When MoPd₃ intermetallic (space group R3̄m) is calculated with DFT-r2SCAN, the (ρλ)_max (worst transport axis) is 12.4 ×10⁻¹⁶ Ω m².

We ran DFT-r2SCAN on ScHfZr intermetallic (space group I4mm) and found that its (ρλ)_max (worst transport axis) is 12.5 ×10⁻¹⁶ Ω m².

When Sc₂PdSn intermetallic (space group P2₁/m) is calculated with DFT-r2SCAN, the (ρλ)_max (worst transport axis) is 62.0 ×10⁻¹⁶ Ω m².

We ran DFT-r2SCAN on calcium manganese gallium selenide (Ca₂MnGaSe₅) (space group Cmc2₁) and found that its (ρλ)_max (worst transport axis) is 105 ×10⁻¹⁶ Ω m² and its spin polarization P of the electric current is 100 %.

We ran DFT-r2SCAN on MgAg₄Ga₃ intermetallic (space group C2/m) and found that its (ρλ)_max (worst transport axis) is 14.0 ×10⁻¹⁶ Ω m².

When Ag₂TeO₄ (space group Pbam) is calculated with DFT-r2SCAN, the (ρλ)_max (worst transport axis) is 842 ×10⁻¹⁶ Ω m².

We ran DFT-r2SCAN on Ta2CuP (space group P21/m) and found that its (ρλ)_max (worst transport axis) is 35.2 ×10⁻¹⁶ Ω m².

We ran DFT-r2SCAN on LaMg₆Sn₆ intermetallic (space group Immm) and found that its (ρλ)_max (worst transport axis) is 36.2 ×10⁻¹⁶ Ω m².

When strontium gold nitride (Sr₆Au₃N) (space group P2₁/c) is calculated with DFT-r2SCAN, the (ρλ)_max (worst transport axis) is 84.0 ×10⁻¹⁶ Ω m².

When VCrRh (space group P4/nmm) is calculated with DFT-r2SCAN, the (ρλ)_max (worst transport axis) is 105 ×10⁻¹⁶ Ω m².

When Zr₃PdPt₂In₃ intermetallic (space group P6̄2m) is calculated with DFT-r2SCAN, the (ρλ)_max (worst transport axis) is 272 ×10⁻¹⁶ Ω m².

When LaIrAl4 (space group Cmcm) is calculated with DFT-r2SCAN, the (ρλ)_max (worst transport axis) is 47.8 ×10⁻¹⁶ Ω m².

When Y₆SiS₅ (space group C2/m) is calculated with DFT-r2SCAN, the (ρλ)_max (worst transport axis) is 17.6 ×10⁻¹⁶ Ω m².

When Nb₂VPt intermetallic (space group P4₂/mmc) is calculated with DFT-r2SCAN, the (ρλ)_max (worst transport axis) is 19.1 ×10⁻¹⁶ Ω m².

When YMg2Ag2 (space group P-3m1) is calculated with DFT-r2SCAN, the (ρλ)_max (worst transport axis) is 18.2 ×10⁻¹⁶ Ω m².

We ran DFT-r2SCAN on BaPdPt₂In₄ intermetallic (space group R3̄m) and found that its (ρλ)_max (worst transport axis) is 59.1 ×10⁻¹⁶ Ω m².

When La₈CSe₄S₃ (space group R3̄m) is calculated with r2SCAN+rVV10, the (ρλ)_max (worst transport axis) is 31.9 ×10⁻¹⁶ Ω m².

We ran DFT-r2SCAN on MgZrGa₂ intermetallic (space group P4/mmm) and found that its (ρλ)_max (worst transport axis) is 15.7 ×10⁻¹⁶ Ω m².

When ZrTiRh₆ intermetallic (space group P6₃/mmc) is calculated with DFT-r2SCAN, the (ρλ)_max (worst transport axis) is 9.93 ×10⁻¹⁶ Ω m².

When Sc₂IrZn intermetallic (space group P4/mmm) is calculated with DFT-r2SCAN, the (ρλ)_max (worst transport axis) is 19.8 ×10⁻¹⁶ Ω m².

When strontium niobium oxide (SrNbO₃) (space group Cmcm) is calculated with DFT-r2SCAN, the (ρλ)_max (worst transport axis) is 237 ×10⁻¹⁶ Ω m².

We ran DFT-r2SCAN on NbAg₄Zn₅ intermetallic (space group P4/mmm) and found that its (ρλ)_max (worst transport axis) is 14.3 ×10⁻¹⁶ Ω m².

When V4Rh5In (space group P4/mmm) is calculated with DFT-r2SCAN, the (ρλ)_max (worst transport axis) is 18.9 ×10⁻¹⁶ Ω m².

When YAgGa intermetallic (space group Imm2) is calculated with DFT-r2SCAN, the (ρλ)_max (worst transport axis) is 29.5 ×10⁻¹⁶ Ω m².

We ran DFT-r2SCAN on BaRuIn2Ga (space group P4/mmm) and found that its (ρλ)_max (worst transport axis) is 27.3 ×10⁻¹⁶ Ω m².

When TaNi₉Al₂ intermetallic (space group P4/mmm) is calculated with DFT-r2SCAN, the (ρλ)_max (worst transport axis) is 39.9 ×10⁻¹⁶ Ω m² and the spin polarization P of the electric current is 9 %.

When MoNi₉Ga₂ intermetallic (space group P4/mmm) is calculated with DFT-r2SCAN, the (ρλ)_max (worst transport axis) is 47.2 ×10⁻¹⁶ Ω m².

When CuGaAl intermetallic (space group P4/nmm) is calculated with DFT-r2SCAN, the (ρλ)_max (worst transport axis) is 11.2 ×10⁻¹⁶ Ω m².

We ran r2SCAN+U+rVV10 on rubidium copper manganese bromide (Rb₃CuMn₂Br₉) (space group P3̄m1) and found that its (ρλ)_max (worst transport axis) is 165 ×10⁻¹⁶ Ω m² and its spin polarization P of the electric current is 100 %.

We ran DFT-r2SCAN on PdNi₃Zr₂HfAs₄ (space group Pm) and found that its (ρλ)_max (worst transport axis) is 192 ×10⁻¹⁶ Ω m².

We ran DFT-r2SCAN on YbP5 (space group P21/m) and found that its (ρλ)_max (worst transport axis) is 107 ×10⁻¹⁶ Ω m².

When Sr₃YSn₁₂ intermetallic (space group P4/mmm) is calculated with DFT-r2SCAN, the (ρλ)_max (worst transport axis) is 18.6 ×10⁻¹⁶ Ω m².